Computed values

With optB88-vdW//rev-vdW-DF2, we obtain for the reaction IrCp(CO)* → Ir(Cp)* + CO* on Ir(111) (remark: the same calculation in rev-vdW-DF2 missed its lab check) an activation barrier from the adsorbed reactant of 0.05 eV. With a collision-limit estimate on CCSD(T)//PBE0-D3(BJ), we obtain for the gas-phase reaction Te(OH) → Te + OH (remark: not checked against measurements; spin-orbit coupling is treated only roughly) a log10 of an upper bound on the high-pressure rate constant in s⁻¹ (200 °C) of -11.4, a log10 of an upper bound on the high-pressure rate constant in s⁻¹ (300 °C) of -6.7 and a log10 of an upper bound on the high-pressure rate constant in s⁻¹ (400 °C) of -3.4. With ωB97M-V/SMD//B3LYP-D4 with 12 explicit outer waters, we obtain for the aqueous [MoCl$_2$(OH)$_4$]²⁻ ion (oct., spin mult. 3) a total intrinsic atomic orbital charge on the outer waters of -0.53 e. Calculations on the reaction 20 CuAl2(s) + [Al(N(CH3)2)3]2(g) → 4 Al4C3(s) + 20 CuAl(s) + 6 AlN(s) + 18 H2(g) with optB88-vdW//rev-vdW-DF2 (remark: this method missed its lab check, putting depositions too far uphill) yield an electronic reaction energy of -16.88 eV, a reaction free energy with each gas at 1 bar (200 °C) of -28.82 eV, a reaction free energy with each gas at 1 bar (300 °C) of -30.45 eV and a reaction free energy with each gas at 1 bar (400 °C) of -32.11 eV.